* URhIn (P-62m): DFT (r2SCAN) occupation n_5s per In atom 1.0, E_F-referenced center of mass of the occupied In 5s partial DOS -5.91 eV, occupation n_5p per In atom 1.9, E_F-referenced center of mass of the occupied In 5p partial DOS -2.56 eV
* Ba2Pd7ZnP3 (I-4m2): DFT (r2SCAN) occupation n_5p per Ba atom 6.0, E_F-referenced center of mass of the occupied Ba 5p partial DOS -12.78 eV, occupation n_4d per Pd atom 9.4, E_F-referenced center of mass of the occupied Pd 4d partial DOS -2.89 eV, occupation n_3d per Zn atom 10, E_F-referenced center of mass of the occupied Zn 3d partial DOS -6.98 eV
* MgNbO3F (C2/m): DFT (r2SCAN) occupation n_4d per Nb atom 2.6, centroid of the occupied Nb 4d PDOS (E_VBM = 0) -2.74 eV, occupation n_2p per O atom 4.9, centroid of the occupied O 2p PDOS (E_VBM = 0) -1.50 eV, occupation n_2p per F atom 5.8, centroid of the occupied F 2p PDOS (E_VBM = 0) -3.38 eV
* InSb2Se3 (P-3m1): r2SCAN+rVV10 occupation n_4p per Se atom 4.5, E_F-referenced center of mass of the occupied Se 4p partial DOS -3.51 eV